Relaxed structures from a DFT study of an ordered monolayer of the thiol C8H18S (R-SH → RS* + ½ H2, R = octyl) on bare TiN(100)

They can include metastable forms, forms that only their symmetry keeps from distorting, and reference structures, such as a clean host or a free molecule. Many lattices were held, and may come from another functional. Learned potentials proposed many of the starting structures, and made any amorphous part.

A slab (16 C, 34 H, 28 N, 2 S and 28 Ti atoms), relaxed in rev-vdW-DF2 with the first 28 atoms held:
108
Lattice="-5.7992 7.4561 0 -5.7992 -3.3138 0 0 0 36" pbc="T T F"
Ti -6.214 -1.243 1
N -4.142 -0.829 1
Ti -2.071 -0.414 1
N 0 0 1
N -6.628 0.828 1
Ti -4.557 1.243 1
N -2.485 1.657 1
N -9.113 2.485 1
Ti -7.042 2.9 1
N -4.971 3.314 1
Ti -2.9 3.728 1
Ti -9.527 4.556 1
N -7.456 4.971 1
Ti -5.385 5.385 1
N -6.214 -1.243 3.112
Ti -4.142 -0.829 3.112
N -2.071 -0.414 3.112
Ti 0 0 3.112
Ti -6.628 0.828 3.112
N -4.557 1.243 3.112
Ti -2.485 1.657 3.112
Ti -9.113 2.485 3.112
N -7.042 2.9 3.112
Ti -4.971 3.314 3.112
N -2.9 3.728 3.112
N -9.527 4.557 3.112
Ti -7.456 4.971 3.112
N -5.385 5.385 3.112
Ti -6.196 -1.249 5.227
Ti -2.073 -0.415 5.243
Ti -8.679 0.432 5.238
Ti -4.571 1.232 5.203
N -2.483 1.66 5.248
N -4.972 3.314 5.242
Ti -9.54 4.56 5.226
Ti -5.369 5.397 5.205
N -4.14 -0.823 5.267
N -6.625 0.824 5.272
N -9.115 2.49 5.273
Ti -7.063 2.882 5.251
N -7.457 4.968 5.251
N -5.801 7.451 5.272
Ti -2.471 1.646 7.24
Ti -4.972 3.31 7.23
Ti -7.475 4.98 7.246
N -6.237 -1.299 7.29
N -4.521 1.297 7.257
N -9.506 4.615 7.289
N -5.418 5.337 7.267
Ti -4.179 -0.794 7.366
N -2.071 -0.416 7.419
Ti -6.625 0.823 7.379
Ti -9.119 2.48 7.389
N -7.043 2.897 7.433
N -2.898 3.726 7.408
Ti -11.56 4.107 7.368
S -5.503 -0.065 9.545
S -10.349 3.093 9.568
H -4.522 2.151 9.71
H -9.178 5.187 9.824
H -2.624 0.568 10.155
H -7.398 3.443 10.19
C -4.651 1.298 10.41
C -9.359 4.319 10.488
C -3.298 0.883 10.98
C -8.036 3.781 11.032
H -2.451 2.873 11.149
H -5.322 1.648 11.213
H -7.118 5.737 11.22
H -9.991 4.691 11.313
H -3.435 -0.016 11.611
H -5.273 4.14 11.623
H -6.416 -2.06 11.653
H -8.224 2.884 11.652
C -2.639 1.994 11.797
C -7.303 4.847 11.853
C -1.329 1.553 12.446
C -5.973 4.383 12.445
H -3.343 2.331 12.582
H -6.337 0.234 12.684
H -7.967 5.185 12.673
H -5.199 6.372 12.752
H -6.125 3.45 13.023
H -1.508 0.654 13.066
H -4.482 -1.431 13.181
H -9.104 1.421 13.156
C -6.501 -0.666 13.308
C -5.34 5.446 13.343
C -5.183 -1.077 13.963
C -4.004 5.034 13.96
H -7.22 -0.365 14.095
H -4.331 0.905 14.077
H -9.014 3.719 14.154
H -6.049 5.708 14.154
H -5.357 -1.945 14.628
H -4.147 4.132 14.589
H -2.488 -0.746 14.662
H -7.103 2.133 14.66
C -4.516 0.05 14.755
C -9.165 2.832 14.796
C -3.204 -0.375 15.414
C -7.835 2.426 15.43
H -5.218 0.42 15.525
H -9.874 3.148 15.584
H -2.725 0.465 15.944
H -7.395 3.252 16.013
H -3.368 -1.187 16.142
H -7.964 1.564 16.107
